Relaxed structures from a DFT study of interstitial B at the coincidence interface of Pnma NiSi(010) with two sheets of graphene

They can include metastable forms and reference structures, such as a clean host or a free molecule. Learned potentials proposed many of the starting structures, and made any amorphous part.

A periodic cell (BC84Ni65Si65), relaxed in r2SCAN+rVV10 with the first 58 atoms held:
215
Lattice="5.0979 5.5565 0 -10.1958 11.1131 0 0.3987 -1.5391 21.9629" pbc="T T T"
C 0.135 -0.316 16.065
C -0.919 0.656 16.063
C 1.834 1.535 16.065
C -0.594 2.065 16.065
C 0.781 2.507 16.068
C -3.021 2.595 16.069
C -1.647 3.036 16.068
C 3.533 3.387 16.069
C 1.106 3.917 16.067
C -1.322 4.446 16.077
C 2.48 4.359 16.07
C 0.053 4.889 16.073
C -3.749 4.976 16.093
C -2.375 5.417 16.093
C 2.805 5.77 16.07
C -4.802 5.947 16.101
C 0.378 6.3 16.075
C 1.752 6.742 16.068
C -2.049 6.828 16.102
C -0.675 7.27 16.094
C -4.477 7.357 16.11
C -3.103 7.799 16.105
C -6.905 7.886 16.104
C -5.531 8.328 16.111
C -0.35 8.68 16.095
C -7.959 8.858 16.09
C 1.024 9.122 16.084
C -2.778 9.209 16.11
C -5.206 9.739 16.106
C -1.403 9.651 16.106
C -3.831 10.181 16.111
C -7.634 10.268 16.077
C -6.26 10.71 16.086
C -1.078 11.061 16.106
C -8.687 11.239 16.065
C -3.506 11.59 16.111
C -2.132 12.033 16.112
C -5.935 12.12 16.08
C -4.56 12.562 16.097
C -6.988 13.09 16.068
C -4.235 13.972 16.084
C -5.289 14.943 16.072
Si -0.189 -0.457 19.531
Si -2.741 3.088 19.543
Si 2.358 3.109 19.535
Si -5.304 5.098 19.546
Si -0.199 5.089 19.543
Si -2.754 8.647 19.548
Si -7.851 8.66 19.534
Si -5.306 10.656 19.54
Ni 0.627 1.664 19.604
Ni -1.927 6.532 19.612
Ni 3.173 6.527 19.611
Ni -4.482 7.213 19.619
Ni 0.625 7.204 19.621
Ni -7.029 12.102 19.615
Ni -1.935 12.096 19.614
Ni -4.481 12.772 19.607
Si -3.168 4.699 0.843
Si -5.723 6.561 0.837
Si -0.62 6.555 0.845
Si -8.273 10.273 0.847
Si -3.176 10.253 0.835
Si -5.727 12.13 0.837
Si -0.614 1.014 0.852
Ni -2.3 2.51 0.881
Ni 0.25 3.206 0.881
Si 1.93 4.713 0.852
Ni -7.405 8.072 0.874
Ni -2.303 8.06 0.872
Ni 0.249 8.749 0.871
Ni -4.857 8.753 0.867
Ni -7.404 13.634 0.88
Ni -4.853 14.321 0.873
Si 1.197 1.938 2.536
Si -1.347 3.788 2.527
Ni -4.769 5.283 2.509
Ni 0.336 5.292 2.53
Ni -2.216 5.966 2.521
Ni 2.889 5.978 2.533
Si -3.908 7.46 2.503
Si 1.195 7.47 2.52
Si -1.358 9.336 2.515
Si -6.46 9.363 2.508
Ni -9.861 10.865 2.528
Ni -4.77 10.857 2.504
Ni -7.316 11.545 2.523
Ni -2.225 11.526 2.504
Si -3.909 13.036 2.509
Si -6.452 14.914 2.525
Ni -7.409 8.082 4.145
Ni -4.865 8.742 4.15
Si -3.188 10.235 4.148
Si -0.607 1.015 4.203
Ni -2.3 2.514 4.171
Ni 0.248 3.204 4.204
Si -3.174 4.694 4.181
Si 1.933 4.714 4.203
Si -5.73 6.553 4.163
Si -0.629 6.551 4.197
Ni -2.322 8.049 4.162
Ni 0.24 8.743 4.164
Si -8.271 10.286 4.197
Si -5.713 12.14 4.174
Ni -7.399 13.647 4.193
Ni -4.849 14.328 4.159
Ni -4.781 5.264 5.827
Ni -2.247 5.95 5.85
Ni 2.885 5.996 5.845
Si -3.951 7.46 5.84
Si -1.375 9.32 5.824
Si -6.426 9.38 5.795
Ni -4.762 10.87 5.832
Ni -2.258 11.517 5.766
Ni -7.296 11.568 5.845
Si -3.903 13.079 5.848
Si 1.211 1.96 5.901
Si -1.374 3.776 5.88
Si 3.789 3.787 5.871
Ni 0.326 5.283 5.852
Si 1.211 7.514 5.854
Ni -9.86 10.883 5.87
Si -5.886 6.481 7.408
Si -0.606 6.619 7.439
Ni -2.379 8.037 7.435
Ni -7.398 8.151 7.382
Ni 2.847 2.528 7.537
Ni -2.357 2.567 7.539
Si 1.939 4.686 7.493
Ni 0.205 8.772 7.487
Si -3.172 10.199 7.451
Si -8.238 10.29 7.522
Si -5.657 12.138 7.52
Ni -4.806 14.341 7.53
Si -0.672 1.036 7.573
Ni 0.241 3.2 7.56
Si -3.202 4.756 7.63
Ni -4.881 8.696 7.554
Ni -5.035 5.209 9.012
Ni 0.359 5.327 8.979
Ni 0.396 -0.234 9.067
Si 1.212 1.864 9.13
Ni 2.799 6.04 9.084
Ni -2.097 6.143 9.095
Si -3.999 7.26 9.133
Ni -4.591 10.931 9.1
Ni -7.255 11.54 9.082
Si 3.683 4.024 9.15
Si -6.416 9.501 9.201
Si -1.341 3.949 9.254
Si -3.46 13.024 9.284
Si 0.909 7.445 9.419
Si -1.231 8.589 9.385
Ni -6.276 7.316 9.501
Si -2.219 10.818 9.593
Ni -5.602 13.216 9.597
B -2.287 2.333 9.69
C 0.187 -0.28 12.694
C 0.511 1.13 12.702
C 1.886 1.572 12.697
C -1.916 1.659 12.736
C -0.541 2.101 12.722
C 2.21 2.982 12.698
C 3.584 3.426 12.692
C -0.217 3.51 12.727
C 1.158 3.954 12.712
C -1.27 4.482 12.748
C 3.909 4.835 12.703
C 1.483 5.363 12.726
C 2.857 5.806 12.722
C -6.527 9.333 12.737
C -5.152 9.774 12.746
C -8.956 9.862 12.699
C -7.58 10.304 12.71
C -4.828 11.184 12.735
C -7.258 11.713 12.697
C -5.882 12.155 12.699
C -3.13 13.037 12.746
C -5.557 13.566 12.686
C -4.181 14.009 12.711
C -2.968 2.631 12.763
C -2.644 4.04 12.763
C -3.696 5.011 12.767
C -0.945 5.892 12.756
C 0.43 6.335 12.75
C -3.372 6.421 12.772
C -1.997 6.863 12.771
C -5.799 6.951 12.772
C -4.424 7.392 12.773
C 0.755 7.744 12.769
C -6.852 7.923 12.755
C -1.673 8.273 12.782
C -0.298 8.716 12.78
C -4.1 8.802 12.768
C -2.726 9.244 12.783
C 0.027 10.126 12.775
C -2.401 10.655 12.779
C -1.025 11.098 12.783
C -3.455 11.628 12.761
Si 1.611 0.404 21.148
Si -0.929 2.232 21.148
Ni -4.372 3.761 21.15
Si -3.483 5.943 21.143
Si 1.618 5.942 21.15
Si -6.043 7.802 21.146
Si -0.937 7.793 21.147
Si -3.49 11.51 21.144
Si -6.033 13.359 21.15
Ni 0.73 3.761 21.155
Ni -1.82 4.418 21.156
Ni 3.284 4.427 21.162
Ni -9.47 9.331 21.155
Ni -4.38 9.326 21.151
Ni -6.926 9.987 21.154
Ni -1.827 9.981 21.156

A periodic cell (BC84Ni65Si65), relaxed in r2SCAN+rVV10 with the first 58 atoms held:
215
Lattice="5.0979 5.5565 0 -10.1958 11.1131 0 0.3987 -1.5391 21.9629" pbc="T T T"
C 0.135 -0.316 16.065
C -0.919 0.656 16.063
C 1.834 1.535 16.065
C -0.594 2.065 16.065
C 0.781 2.507 16.068
C -3.021 2.595 16.069
C -1.647 3.036 16.068
C 3.533 3.387 16.069
C 1.106 3.917 16.067
C -1.322 4.446 16.077
C 2.48 4.359 16.07
C 0.053 4.889 16.073
C -3.749 4.976 16.093
C -2.375 5.417 16.093
C 2.805 5.77 16.07
C -4.802 5.947 16.101
C 0.378 6.3 16.075
C 1.752 6.742 16.068
C -2.049 6.828 16.102
C -0.675 7.27 16.094
C -4.477 7.357 16.11
C -3.103 7.799 16.105
C -6.905 7.886 16.104
C -5.531 8.328 16.111
C -0.35 8.68 16.095
C -7.959 8.858 16.09
C 1.024 9.122 16.084
C -2.778 9.209 16.11
C -5.206 9.739 16.106
C -1.403 9.651 16.106
C -3.831 10.181 16.111
C -7.634 10.268 16.077
C -6.26 10.71 16.086
C -1.078 11.061 16.106
C -8.687 11.239 16.065
C -3.506 11.59 16.111
C -2.132 12.033 16.112
C -5.935 12.12 16.08
C -4.56 12.562 16.097
C -6.988 13.09 16.068
C -4.235 13.972 16.084
C -5.289 14.943 16.072
Si -0.189 -0.457 19.531
Si -2.741 3.088 19.543
Si 2.358 3.109 19.535
Si -5.304 5.098 19.546
Si -0.199 5.089 19.543
Si -2.754 8.647 19.548
Si -7.851 8.66 19.534
Si -5.306 10.656 19.54
Ni 0.627 1.664 19.604
Ni -1.927 6.532 19.612
Ni 3.173 6.527 19.611
Ni -4.482 7.213 19.619
Ni 0.625 7.204 19.621
Ni -7.029 12.102 19.615
Ni -1.935 12.096 19.614
Ni -4.481 12.772 19.607
Si -3.166 4.689 0.842
Si -5.73 6.566 0.835
Si -0.614 6.555 0.848
Si -8.277 10.28 0.849
Si -3.184 10.254 0.835
Si -5.73 12.134 0.839
Si -0.609 1.01 0.853
Ni -2.294 2.506 0.876
Ni 0.255 3.206 0.881
Si 1.936 4.718 0.855
Ni -7.412 8.079 0.88
Ni -2.304 8.061 0.866
Ni 0.251 8.746 0.874
Ni -4.863 8.757 0.869
Ni -7.404 13.638 0.881
Ni -4.855 14.326 0.869
Si 1.199 1.944 2.542
Si -1.34 3.777 2.53
Ni -4.77 5.283 2.504
Ni 0.341 5.287 2.53
Ni -2.217 5.962 2.508
Ni 2.903 5.98 2.54
Si -3.915 7.458 2.494
Si 1.213 7.47 2.521
Si -1.361 9.345 2.501
Si -6.469 9.373 2.512
Ni -9.858 10.867 2.537
Ni -4.78 10.869 2.514
Ni -2.235 11.533 2.497
Ni -7.32 11.55 2.532
Si -3.921 13.052 2.519
Si -6.445 14.91 2.53
Si -5.742 6.563 4.148
Ni -7.419 8.093 4.147
Ni -2.329 8.052 4.134
Ni -4.872 8.747 4.142
Si -3.192 10.24 4.137
Si -0.585 1.005 4.231
Ni -2.282 2.509 4.198
Ni 0.254 3.196 4.213
Si -3.16 4.676 4.162
Si 1.949 4.715 4.201
Si -0.632 6.568 4.162
Ni 0.24 8.744 4.153
Si -8.287 10.306 4.224
Si -5.727 12.151 4.186
Ni -7.401 13.657 4.21
Ni -4.857 14.338 4.191
Ni -4.781 5.257 5.783
Ni 0.311 5.282 5.792
Ni -2.241 5.941 5.815
Si -3.938 7.447 5.808
Si 1.218 7.509 5.84
Si -1.39 9.321 5.797
Si -6.431 9.375 5.802
Ni -4.768 10.875 5.823
Ni -2.257 11.515 5.759
Si 1.207 1.972 5.944
Si -1.365 3.749 5.928
Si 3.801 3.782 5.919
Ni 2.905 6.022 5.869
Ni -7.304 11.58 5.876
Si -3.907 13.081 5.866
Ni -9.861 10.899 5.951
Si 1.881 4.748 7.392
Si -5.859 6.464 7.394
Si -0.622 6.582 7.42
Ni -2.371 8.038 7.417
Ni -7.394 8.108 7.385
Ni 0.209 8.773 7.421
Si -3.172 10.187 7.418
Ni -4.867 8.669 7.508
Si -8.205 10.243 7.535
Si -5.669 12.13 7.527
Ni 2.837 2.576 7.614
Ni 0.24 3.199 7.619
Si -3.245 4.806 7.586
Ni -4.798 14.332 7.596
Si -0.672 1.064 7.662
Ni -2.354 2.572 7.678
Ni -5.057 5.168 9.01
Ni 0.438 -0.164 9.086
Ni 0.307 5.289 9.068
Ni 2.728 5.902 9.124
Ni -2.111 6.206 9.104
Si -4.041 7.255 9.139
Ni -4.559 10.851 9.073
Ni -7.206 11.446 9.085
Si -1.502 4.011 9.217
Si 1.016 7.447 9.204
Si -6.365 9.415 9.2
B 1.686 3.864 9.313
Si 3.83 3.966 9.301
Si -3.447 12.918 9.269
Si 1.434 1.89 9.444
Si -1.149 8.525 9.38
Ni -6.301 7.234 9.523
Si -2.224 10.718 9.619
Ni -5.574 13.09 9.631
C 0.21 -0.297 12.706
C 0.534 1.113 12.714
C -1.894 1.642 12.71
C 1.909 1.555 12.723
C -0.519 2.085 12.713
C -2.947 2.614 12.726
C 2.233 2.966 12.725
C 3.606 3.409 12.714
C -0.194 3.494 12.724
C 1.18 3.937 12.726
C -2.622 4.023 12.734
C -1.247 4.466 12.734
C 3.932 4.818 12.709
C -3.674 4.995 12.749
C 1.504 5.346 12.722
C 2.879 5.789 12.709
C -0.922 5.875 12.742
C 0.452 6.317 12.734
C 0.776 7.727 12.739
C -6.505 9.315 12.749
C -8.933 9.844 12.715
C -7.557 10.287 12.727
C -7.234 11.696 12.722
C -5.859 12.137 12.722
C -5.534 13.549 12.708
C -4.158 13.992 12.727
C -3.35 6.404 12.76
C -1.975 6.845 12.756
C -5.776 6.933 12.772
C -4.401 7.375 12.77
C -6.829 7.906 12.762
C -1.651 8.255 12.769
C -0.276 8.698 12.76
C -4.077 8.785 12.77
C -2.704 9.226 12.78
C -5.13 9.757 12.756
C 0.049 10.108 12.762
C -2.379 10.637 12.78
C -1.002 11.08 12.78
C -4.805 11.167 12.75
C -3.432 11.611 12.772
C -3.107 13.019 12.758
Si 1.611 0.404 21.149
Si -0.927 2.233 21.146
Si -3.486 5.943 21.143
Si 1.619 5.941 21.149
Si -6.045 7.803 21.148
Si -0.935 7.794 21.147
Si -3.491 11.512 21.145
Si -6.034 13.361 21.148
Ni -4.372 3.761 21.155
Ni 0.731 3.762 21.156
Ni -1.821 4.418 21.162
Ni 3.286 4.428 21.158
Ni -9.469 9.331 21.152
Ni -4.382 9.327 21.154
Ni -6.926 9.988 21.153
Ni -1.831 9.982 21.158

A periodic cell (BC84Ni65Si65), relaxed in r2SCAN+rVV10 with the first 58 atoms held:
215
Lattice="5.0979 5.5565 0 -10.1958 11.1131 0 0.3987 -1.5391 21.9629" pbc="T T T"
C 0.135 -0.316 16.065
C -0.919 0.656 16.063
C 1.834 1.535 16.065
C -0.594 2.065 16.065
C 0.781 2.507 16.068
C -3.021 2.595 16.069
C -1.647 3.036 16.068
C 3.533 3.387 16.069
C 1.106 3.917 16.067
C -1.322 4.446 16.077
C 2.48 4.359 16.07
C 0.053 4.889 16.073
C -3.749 4.976 16.093
C -2.375 5.417 16.093
C 2.805 5.77 16.07
C -4.802 5.947 16.101
C 0.378 6.3 16.075
C 1.752 6.742 16.068
C -2.049 6.828 16.102
C -0.675 7.27 16.094
C -4.477 7.357 16.11
C -3.103 7.799 16.105
C -6.905 7.886 16.104
C -5.531 8.328 16.111
C -0.35 8.68 16.095
C -7.959 8.858 16.09
C 1.024 9.122 16.084
C -2.778 9.209 16.11
C -5.206 9.739 16.106
C -1.403 9.651 16.106
C -3.831 10.181 16.111
C -7.634 10.268 16.077
C -6.26 10.71 16.086
C -1.078 11.061 16.106
C -8.687 11.239 16.065
C -3.506 11.59 16.111
C -2.132 12.033 16.112
C -5.935 12.12 16.08
C -4.56 12.562 16.097
C -6.988 13.09 16.068
C -4.235 13.972 16.084
C -5.289 14.943 16.072
Si -0.189 -0.457 19.531
Si -2.741 3.088 19.543
Si 2.358 3.109 19.535
Si -5.304 5.098 19.546
Si -0.199 5.089 19.543
Si -2.754 8.647 19.548
Si -7.851 8.66 19.534
Si -5.306 10.656 19.54
Ni 0.627 1.664 19.604
Ni -1.927 6.532 19.612
Ni 3.173 6.527 19.611
Ni -4.482 7.213 19.619
Ni 0.625 7.204 19.621
Ni -7.029 12.102 19.615
Ni -1.935 12.096 19.614
Ni -4.481 12.772 19.607
Si -3.166 4.696 0.842
Si 1.931 4.712 0.85
Si -5.724 6.564 0.835
Si -0.618 6.556 0.848
Si -8.271 10.275 0.846
Si -3.172 10.256 0.838
Si -5.724 12.132 0.837
Si -0.611 1.011 0.854
Ni -2.297 2.51 0.878
Ni 0.252 3.204 0.886
Ni -7.404 8.075 0.873
Ni -2.302 8.063 0.868
Ni 0.25 8.749 0.874
Ni -4.854 8.756 0.867
Ni -7.401 13.634 0.878
Ni -4.849 14.323 0.875
Si 1.204 1.936 2.536
Si -1.348 3.79 2.528
Ni -4.768 5.288 2.506
Ni 0.337 5.293 2.534
Ni -2.218 5.969 2.514
Ni 2.892 5.98 2.523
Si -3.909 7.465 2.501
Si 1.2 7.475 2.521
Si -1.357 9.342 2.513
Si -6.457 9.362 2.51
Ni -9.854 10.864 2.536
Ni -4.766 10.86 2.503
Ni -7.31 11.544 2.522
Ni -2.22 11.53 2.51
Si -3.904 13.042 2.516
Si -6.445 14.913 2.524
Ni -4.858 8.749 4.144
Si -0.616 1.019 4.196
Ni -2.299 2.518 4.178
Ni 0.255 3.203 4.197
Si -3.179 4.705 4.183
Si 1.953 4.71 4.194
Si -5.722 6.559 4.17
Si -0.635 6.566 4.179
Ni -7.404 8.083 4.155
Ni -2.325 8.062 4.16
Ni 0.239 8.753 4.164
Si -3.182 10.249 4.157
Si -8.254 10.28 4.201
Si -5.707 12.138 4.176
Ni -7.39 13.643 4.191
Ni -4.845 14.327 4.172
Ni -4.785 5.282 5.841
Ni 0.338 5.287 5.804
Ni -2.244 5.97 5.836
Si 1.216 7.499 5.837
Si -1.373 9.325 5.829
Si -6.42 9.364 5.814
Ni -9.866 10.869 5.84
Ni -4.761 10.867 5.826
Ni -2.237 11.527 5.787
Si 1.232 1.95 5.878
Si -1.374 3.794 5.866
Si 3.785 3.772 5.888
Ni 2.885 5.991 5.862
Si -3.944 7.477 5.851
Ni -7.284 11.563 5.858
Si -3.901 13.069 5.864
Si -0.601 6.571 7.442
Ni -2.342 8.033 7.439
Ni -7.414 8.149 7.42
Ni 0.231 8.764 7.444
Si -3.18 10.203 7.439
Si -0.643 1.056 7.515
Ni 0.246 3.206 7.498
Si 1.923 4.705 7.515
Si -5.843 6.531 7.454
Ni -4.899 8.706 7.528
Si -8.263 10.276 7.487
Ni -4.815 14.316 7.548
Ni 2.839 2.542 7.571
Ni -2.333 2.587 7.564
Si -3.221 4.778 7.598
Si -5.65 12.102 7.557
Ni 0.383 -0.193 9.034
Ni -5.011 5.221 9.026
Ni 0.374 5.305 9.025
Ni 2.857 6.058 9.028
Ni -7.34 11.568 9.038
Si -1.369 3.926 9.129
Ni -2.079 6.115 9.099
Si 1.154 1.925 9.162
Si 3.708 4.022 9.172
Si 1.082 7.452 9.201
Ni -4.608 10.815 9.169
Si -3.534 12.916 9.24
Si -3.947 7.262 9.279
Si -6.617 9.532 9.337
Si -1.105 8.529 9.391
Ni -6.378 7.31 9.574
Si -2.228 10.743 9.587
Ni -5.659 13.174 9.622
B -4.818 8.892 9.753
C 0.082 -0.361 12.684
C 0.406 1.049 12.685
C 1.781 1.491 12.692
C -2.021 1.578 12.687
C -0.646 2.02 12.685
C 2.105 2.901 12.682
C 3.479 3.345 12.679
C -0.322 3.43 12.693
C 1.052 3.873 12.684
C -2.75 3.959 12.723
C -1.375 4.402 12.713
C 3.805 4.754 12.68
C 1.377 5.283 12.687
C 2.752 5.725 12.681
C -1.051 5.811 12.727
C 0.324 6.254 12.713
C 0.649 7.663 12.729
C 2.024 8.106 12.711
C -9.06 9.78 12.708
C -7.685 10.223 12.732
C -7.362 11.633 12.71
C -5.987 12.073 12.716
C -5.662 13.485 12.687
C -4.285 13.928 12.721
C -3.802 4.931 12.752
C -3.478 6.34 12.771
C -2.103 6.782 12.757
C -5.904 6.87 12.797
C -4.53 7.311 12.801
C -6.957 7.842 12.784
C -1.779 8.192 12.776
C -0.403 8.635 12.762
C -4.206 8.721 12.803
C -2.831 9.163 12.799
C -6.633 9.252 12.776
C -5.258 9.694 12.791
C -0.079 10.045 12.772
C -2.507 10.573 12.795
C -1.13 11.016 12.796
C -4.934 11.103 12.766
C -3.561 11.546 12.783
C -3.235 12.955 12.767
Si 1.61 0.404 21.149
Si -0.927 2.232 21.148
Si -3.484 5.942 21.142
Si 1.618 5.942 21.149
Si -6.042 7.804 21.146
Si -0.935 7.795 21.146
Si -3.489 11.511 21.145
Si -6.031 13.359 21.149
Ni -4.37 3.761 21.153
Ni 0.73 3.762 21.158
Ni -1.82 4.418 21.157
Ni 3.285 4.427 21.158
Ni -9.469 9.331 21.157
Ni -4.378 9.327 21.155
Ni -6.925 9.988 21.151
Ni -1.827 9.982 21.154

A periodic cell (BC84Ni65Si65), relaxed in r2SCAN+rVV10 with the first 58 atoms held:
215
Lattice="5.0979 5.5565 0 -10.1958 11.1131 0 0.3987 -1.5391 21.9629" pbc="T T T"
C 0.135 -0.316 16.065
C -0.919 0.656 16.063
C 1.834 1.535 16.065
C -0.594 2.065 16.065
C 0.781 2.507 16.068
C -3.021 2.595 16.069
C -1.647 3.036 16.068
C 3.533 3.387 16.069
C 1.106 3.917 16.067
C -1.322 4.446 16.077
C 2.48 4.359 16.07
C 0.053 4.889 16.073
C -3.749 4.976 16.093
C -2.375 5.417 16.093
C 2.805 5.77 16.07
C -4.802 5.947 16.101
C 0.378 6.3 16.075
C 1.752 6.742 16.068
C -2.049 6.828 16.102
C -0.675 7.27 16.094
C -4.477 7.357 16.11
C -3.103 7.799 16.105
C -6.905 7.886 16.104
C -5.531 8.328 16.111
C -0.35 8.68 16.095
C -7.959 8.858 16.09
C 1.024 9.122 16.084
C -2.778 9.209 16.11
C -5.206 9.739 16.106
C -1.403 9.651 16.106
C -3.831 10.181 16.111
C -7.634 10.268 16.077
C -6.26 10.71 16.086
C -1.078 11.061 16.106
C -8.687 11.239 16.065
C -3.506 11.59 16.111
C -2.132 12.033 16.112
C -5.935 12.12 16.08
C -4.56 12.562 16.097
C -6.988 13.09 16.068
C -4.235 13.972 16.084
C -5.289 14.943 16.072
Si -0.189 -0.457 19.531
Si -2.741 3.088 19.543
Si 2.358 3.109 19.535
Si -5.304 5.098 19.546
Si -0.199 5.089 19.543
Si -2.754 8.647 19.548
Si -7.851 8.66 19.534
Si -5.306 10.656 19.54
Ni 0.627 1.664 19.604
Ni -1.927 6.532 19.612
Ni 3.173 6.527 19.611
Ni -4.482 7.213 19.619
Ni 0.625 7.204 19.621
Ni -7.029 12.102 19.615
Ni -1.935 12.096 19.614
Ni -4.481 12.772 19.607
Si -0.611 1.013 0.849
Si -3.166 4.696 0.84
Si -5.724 6.562 0.836
Si -0.616 6.555 0.846
Si -8.272 10.273 0.845
Si -3.174 10.252 0.835
Si -5.727 12.131 0.838
Ni -2.297 2.509 0.875
Ni 0.252 3.205 0.881
Si 1.933 4.711 0.85
Ni -7.405 8.073 0.876
Ni -2.302 8.059 0.868
Ni 0.251 8.748 0.871
Ni -4.856 8.753 0.87
Ni -7.402 13.633 0.877
Ni -4.852 14.322 0.876
Si 1.203 1.936 2.533
Si -1.344 3.789 2.522
Ni -4.767 5.282 2.506
Ni 0.341 5.294 2.531
Ni -2.213 5.965 2.515
Ni 2.892 5.978 2.526
Si -3.907 7.458 2.501
Si 1.2 7.472 2.52
Si -1.354 9.336 2.509
Si -6.459 9.364 2.508
Ni -9.86 10.863 2.525
Ni -4.77 10.859 2.507
Ni -7.314 11.545 2.523
Ni -2.223 11.525 2.503
Si -3.909 13.039 2.513
Si -6.453 14.911 2.528
Ni -7.407 8.082 4.144
Ni -4.863 8.739 4.144
Si -3.183 10.232 4.145
Si -0.61 1.012 4.198
Ni -2.297 2.511 4.169
Ni 0.256 3.207 4.19
Si -3.172 4.696 4.175
Si 1.945 4.722 4.208
Si -5.726 6.548 4.166
Si -0.625 6.56 4.186
Ni -2.32 8.053 4.154
Ni 0.245 8.743 4.17
Si -8.268 10.288 4.199
Si -5.721 12.141 4.176
Ni -7.401 13.652 4.207
Ni -4.852 14.33 4.165
Si -1.368 3.789 5.849
Ni -4.768 5.26 5.835
Ni 0.334 5.293 5.831
Ni -2.244 5.961 5.833
Si -3.944 7.463 5.835
Si -1.371 9.322 5.825
Si -6.424 9.368 5.795
Ni -4.766 10.861 5.817
Ni -2.252 11.514 5.763
Si -3.906 13.063 5.841
Si 1.206 1.965 5.902
Si 3.78 3.78 5.895
Ni 2.883 5.999 5.885
Si 1.24 7.533 5.867
Ni -9.858 10.87 5.857
Ni -7.3 11.575 5.864
Si -5.885 6.469 7.414
Si -0.626 6.619 7.411
Ni -7.401 8.128 7.383
Ni -2.377 8.057 7.436
Si -3.191 10.206 7.442
Si -0.628 1.026 7.522
Ni 0.204 3.212 7.536
Si 1.921 4.723 7.55
Ni -4.882 8.681 7.546
Ni 0.242 8.774 7.491
Si -8.227 10.253 7.502
Si -5.666 12.133 7.517
Ni -4.815 14.312 7.516
Ni -2.302 2.64 7.588
Ni 2.824 2.557 7.589
Si -3.182 4.79 7.668
B -1.417 4.27 8.818
Ni 0.424 -0.273 9.018
Ni -5.051 5.187 9.024
Ni 0.282 5.285 8.962
Ni -2.071 6.189 9.108
Ni 2.865 6.151 9.121
Si -4.019 7.242 9.129
Ni -4.609 10.916 9.102
Ni -7.258 11.501 9.078
Si 1.246 1.849 9.216
Si 3.694 4.044 9.157
Si -6.412 9.466 9.211
Si 0.975 7.397 9.266
Si -3.481 12.988 9.271
Si -1.16 8.54 9.414
Ni -6.304 7.277 9.515
Si -2.234 10.763 9.599
Ni -5.625 13.209 9.601
Si -0.969 2.539 9.684
C 0.165 -0.33 12.718
C 0.489 1.08 12.736
C 1.864 1.522 12.721
C 2.188 2.933 12.72
C 3.562 3.377 12.71
C 1.135 3.905 12.736
C 3.887 4.785 12.723
C 1.46 5.314 12.738
C 2.835 5.756 12.739
C -6.549 9.284 12.744
C -8.977 9.812 12.715
C -7.602 10.255 12.724
C -4.85 11.135 12.742
C -7.279 11.664 12.714
C -5.904 12.105 12.711
C -5.579 13.517 12.699
C -4.203 13.96 12.721
C -1.939 1.609 12.759
C -0.563 2.051 12.758
C -0.238 3.463 12.756
C -2.666 3.991 12.754
C -1.291 4.434 12.756
C -3.718 4.963 12.756
C -0.967 5.843 12.752
C 0.408 6.285 12.751
C -3.394 6.372 12.764
C -2.02 6.814 12.762
C -5.82 6.902 12.771
C -4.446 7.344 12.77
C 0.732 7.695 12.759
C -6.874 7.874 12.759
C 2.107 8.138 12.759
C -1.695 8.224 12.773
C -0.32 8.667 12.769
C -4.122 8.753 12.767
C -2.748 9.195 12.779
C -5.174 9.725 12.751
C 0.005 10.077 12.767
C -2.423 10.606 12.778
C -1.047 11.049 12.78
C -3.477 11.579 12.765
C -3.151 12.987 12.752
Si 1.611 0.403 21.148
Si -0.928 2.233 21.145
Si -3.485 5.943 21.142
Si 1.618 5.941 21.148
Si -6.042 7.802 21.148
Si -0.935 7.794 21.146
Si -3.49 11.512 21.146
Si -6.031 13.358 21.149
Ni -4.372 3.761 21.152
Ni 0.732 3.761 21.155
Ni -1.82 4.418 21.156
Ni 3.285 4.427 21.161
Ni -9.469 9.33 21.154
Ni -4.38 9.327 21.154
Ni -6.924 9.986 21.15
Ni -1.828 9.981 21.154
